| compound | symmetry | case | method | remark | result | measured |
|---|---|---|---|---|---|---|
| molybdenite (molybdenum disulphide) | P63/mmc | H interstitial (H_i) | DD-RSH-CAM | a charge may not be stable; not checked against measurements | ε(+1/0) − Ev 0.94 eV; donor ionization energy (+1/0) 0.53 eV; acceptor ionization energy (0/−1) 1.17 eV; Ec − ε(0/−1) 0.29 eV | - |
| one N atom replacing one O atom in a-InGaZnO4 | - | at an O site originally bonded to Ga at 1.88 Å, Ga at 1.96 Å, Zn at 2.08 Å, In at 2.28 Å | HSE06 | a learned potential made the glass; not checked against measurements, and a related check on crystals missed; one site in one model | ε(+1/−1) − Ev 1.90 eV | - |
| free-standing hexagonal BN monolayer with one B atom replaced by Na | - | - | r2SCAN+rVV10 | such values missed their lab check | ε(+1/0) − Ev -0.49 eV; ε(+1/0) vs. vacuum -6.53 eV; acceptor ionization energy (0/−1) 2.82 eV; ε(0/-1) vs. vacuum -3.22 eV; ε(−1/−2) − Ev 5.08 eV; ε(-1/-2) vs. vacuum -0.96 eV | - |
| alpha-tin monoxide | - | Au interstitial (Au_i) | HSE06 + a hydrogenic model with r2SCAN's band mass | an unsure finite-size correction; a lower state may be missing; spin-orbit coupling matters here, and is left out; less sure for a partly filled d or f shell; this method missed its lab check | ε(+1/0) − Ev 0.33 eV; donor ionization energy (+1/0) 0.01 eV | - |
| 4H-silicon carbide | P63mc | H–P defect pair (H_i–P_C), in its lowest form at each charge | r²SCAN | the pair may not be bound; not checked against measurements | ε(+2/0) − Ev 0.72 eV; pressure coefficient of the (+2/0) transition level relative to the valence band maximum -6 meV/GPa; pressure coefficient of EC − ε(+2/0) 9 meV/GPa | - |
| β-silicon nitride | P63/m | Ag-on-Si substitution (Ag_Si), in its lowest form at each charge | DD-r2SCAN | not checked against measurements | ε(−2/−3) − Ev 3.78 eV; pressure coefficient of the (-2/-3) transition level relative to the valence band maximum 13 meV/GPa; pressure coefficient of EC − ε(-2/-3) 1 meV/GPa | - |
| tellurium atom replacing selenium in a free-standing 1T-SnSe2 monolayer | - | - | rev-vdW-DF2 | such values missed their lab check | ε(+2/0) − Ev -0.28 eV; Ec − ε(+2/0) 0.99 eV; ε(+2/0) vs. vacuum -6.45 eV | - |
| monoclinic gallium(III) oxide | - | Cr-on-Ga substitution (Cr_Ga), in its lowest form at each charge | HSE06 | its two charges lie on unlike sites or axes; not checked against measurements | ε(+2/+1) − Ev 0.90 eV; pressure coefficient of the (+2/+1) transition level relative to the valence band maximum -23 meV/GPa; pressure coefficient of EC − ε(+2/+1) 69 meV/GPa | - |
| orthorhombic tantalum(V) nitride | - | Cu-on-Ta substitution (Cu_Ta), on the 8f site with 6 N neighbours at a mean 2.09 Å | G0W0@r2SCAN + r2SCAN relaxation energies | less sure for a partly filled d or f shell; a charge may not be stable; not converged with the cell's size; not checked against measurements | ε(−3/−4) − Ev 2.12 eV | - |
| cassiterite (tin dioxide) | - | Co-on-Sn substitution (Co_Sn) | HSE06 | less sure for a partly filled d or f shell; a charge may not be stable; the host's gap may be too narrow; this method missed its lab check | ε(−1/−2) − Ev 2.84 eV; Ec − ε(−1/−2) 0.02 eV | - |
| theta-aluminum oxide | - | vacancy–N defect pair (Vac_O–N_O), in its lowest form at each charge | r²SCAN | its two charges lie on unlike sites or axes; not checked against measurements | ε(+1/−1) − Ev 3.11 eV; pressure coefficient of the (+1/-1) transition level relative to the valence band maximum -5 meV/GPa; pressure coefficient of EC − ε(+1/-1) 50 meV/GPa | - |
| zincblende SiGe | F-43m | vacancy–B defect pair (Vac_Si–B_Ge), an ordered alloy, in its lowest form at each charge | HSE06 | not checked against measurements | ε(+1/0) − Ev 0.16 eV; pressure coefficient of the (+1/0) transition level relative to the valence band maximum -28 meV/GPa; pressure coefficient of EC − ε(+1/0) 11 meV/GPa | - |
| single Na adatom on a freestanding 1T-PtSe2 monolayer | - | - | dielectric-dependent range-separated hybrid r2SCAN | depends on the cell's size; a charge is only barely stable; such values missed their lab check | acceptor ionization energy (0/−1) 2.38 eV; Ec − ε(0/−1) 0.09 eV; ε(0/-1) vs. vacuum -4.06 eV | - |
| interstitial Al impurity in hydrogenated silicon nitride dielectric (amorphous SiN:H, [H] = 20 at.%) | - | mean over cells' lowest sites | r2SCAN+rVV10 on r2SCAN geometries | not checked against measurements; the glass is a bond-switching model; the guest binds to a flaw of the glass in some cells | ε(+3/+1) − Ev 0.41 eV | - |
| copper atom replacing molybdenum in a free-standing 2H-MoSe2 monolayer | - | - | r2SCAN+rVV10 | such values missed their lab check | ε(+1/0) − Ev 0.04 eV; donor ionization energy (+1/0) 1.53 eV; ε(+1/0) vs. vacuum -5.54 eV; acceptor ionization energy (0/−1) 1.03 eV; Ec − ε(0/−1) 0.54 eV; ε(0/-1) vs. vacuum -4.55 eV | - |
| zirconium atom replacing selenium in a free-standing 1T-ZrSe2 monolayer | - | - | r2SCAN+rVV10 | the carrier is lower when delocalised; such values missed their lab check | ε(−1/−2) − Ev 1.26 eV; Ec − ε(−1/−2) -0.42 eV; ε(-1/-2) vs. vacuum -4.73 eV | - |
| W_S + V_S pair on opposite faces of a free-standing 2H-WS2 monolayer | - | - | dielectric-dependent range-separated hybrid r2SCAN | such values missed their lab check | acceptor ionization energy (0/−1) 2.29 eV; Ec − ε(0/−1) 0.64 eV; ε(0/-1) vs. vacuum -4.14 eV | - |
| zinc-blende CdS | F-43m | Sb on S's site | r2SCAN with HSE06 band edges | an unsure finite-size correction; may be too deep; this method missed its lab check | ε(+3/+1) − Ev 0.35 eV; Ec − ε(+3/+1) 1.76 eV | - |
| sinoite (disilicon dinitride oxide) | - | H interstitial (H_i), net spin 0 μB at charge +1 and 1 μB at charge 0 | r²SCAN | one charge is never the lowest (negative U); this method missed its lab check | ε(+1/0) − Ev 3.60 eV; donor ionization energy (+1/0) 2.03 eV | - |
| YAG garnet | - | Ti-on-Al substitution (Ti_Al), on the 16a site with 6 O neighbours at a mean 1.92 Å | r2SCAN with HSE06 band edges | less sure for a partly filled d or f shell; the host's gap may be too narrow; this method missed its lab check | ε(+1/0) − Ev 4.52 eV; donor ionization energy (+1/0) 1.73 eV | - |
| interstitial Pd inside the layer in free-standing monolayer 2H-WSe2 | - | - | HSE06 | the same atoms are lower as another defect; such values missed their lab check | ε(+2/+1) − Ev -0.22 eV; Ec − ε(+2/+1) 2.29 eV; ε(+2/+1) vs. vacuum -5.69 eV; ε(+1/0) − Ev 0.58 eV; donor ionization energy (+1/0) 1.49 eV; ε(+1/0) vs. vacuum -4.89 eV | - |
| cristobalite-like germanium diselenide | I-42d | Cr-on-Ge substitution (Cr_Ge) | DD-RSH-CAM | less sure for a partly filled d or f shell; this method missed its lab check | ε(+1/0) − Ev 0.23 eV; donor ionization energy (+1/0) 2.64 eV; acceptor ionization energy (0/−1) 0.64 eV; Ec − ε(0/−1) 2.23 eV; ε(−1/−2) − Ev 1.70 eV; Ec − ε(−1/−2) 1.17 eV | - |
| Si (silicon) | - | substitutional Ir impurity (Ir_Si), in its lowest form at each charge | r²SCAN | the spin is unsure; one charge would lose its carrier to a band | acceptor ionization energy (0/−1) 0.78 eV; pressure coefficient of the (0/-1) transition level relative to the valence band maximum -7 meV/GPa; pressure coefficient of EC − ε(0/-1) -11 meV/GPa | Si (Fd-3m): defect level below the conduction band 0.24 eV (for Ir, acceptor, substitutional, DLTS) |
| In3AlAs4 | P-43m | C-on-Al substitution (C_Al), an ordered alloy | DD-RSH-CAM | spin-orbit coupling matters here, and is left out; this method missed its lab check | ε(+1/0) − Ev 1.08 eV; donor ionization energy (+1/0) 0.07 eV | - |
| HfO2 (hafnia) | Pca21 | Re-on-Hf substitution (Re_Hf) | G0W0@r2SCAN + r2SCAN relaxation energies | spin-orbit coupling matters here, and is left out; less sure for a partly filled d or f shell; the host's gap may be too narrow; not converged with the cell's size; not checked against measurements | ε(+3/+2) − Ev 1.53 eV | - |
| Ti adatom adsorbed above the outer Se atomic plane of free-standing monolayer Janus 2H-WSSe | - | - | dielectric-dependent range-separated hybrid r2SCAN | the same atoms are lower as another defect; such values missed their lab check | ε(+1/0) − Ev 1.48 eV; donor ionization energy (+1/0) 1.29 eV; ε(+1/0) vs. vacuum -4.64 eV | - |
| substitutional Cr on the Mo site in freestanding MoSi2N4 monolayer | - | - | r2SCAN+rVV10+SOC | such values missed their lab check | acceptor ionization energy (0/−1) 1.92 eV; Ec − ε(0/−1) -0.02 eV; ε(0/-1) vs. vacuum -3.55 eV | - |
| an extra In atom in borosilicate glass with four B to 15 Si | - | mean over cells' lowest sites | PBEsol on r2SCAN geometries | not checked against measurements; the glass is a bond-switching model | ε(+1/0) − Ev 4.42 eV | - |
| anatase (titanium dioxide) | - | Bi-on-Ti substitution (Bi_Ti) | HSE06 | spin-orbit coupling matters here, and is left out; the host's gap is unsure; this method missed its lab check | ε(+1/−1) − Ev 2.62 eV; Ec − ε(+1/−1) 1.06 eV | - |
| Cu2O | Pn-3m | Ga on Cu's site | G0W0@r2SCAN + r2SCAN relaxation energies | spin-orbit coupling matters here, and is left out; not converged with the cell's size; not checked against measurements | ε(+1/0) − Ev 0.57 eV | - |
| substitutional W on the Si site in freestanding WSi2N4 monolayer | - | - | rev-vdW-DF2 | an unsure charge correction; such values missed their lab check | ε(−1/−2) − Ev 2.57 eV; Ec − ε(−1/−2) -0.49 eV; ε(-1/-2) vs. vacuum -2.78 eV | - |
| magnesium aluminate spinel | - | Cl interstitial (Cl_i) | DD-RSH-CAM | a lower state may be missing; not converged with the cell's size; the carriers may be the host's own; a charge may not be stable; the host's gap may be too wide; this method missed its lab check | ε(+3/+1) − Ev 1.83 eV; Ec − ε(+3/+1) 7.40 eV | - |